| Compound | System | Functional | Remark | ν$_{res}$, lowest resonant scattering frequency of phonons, sharp or broad, from phase shifts [THz] |
|---|---|---|---|---|
| AlN | $\mathrm{O_{i}}$, charge -2 | HSE06 (partly with r2SCAN force constants) + T-matrix | not checked against measurements; the defect's scattering is probably a little low; a charged defect's resonance can depend on the cell's size | 4.9 |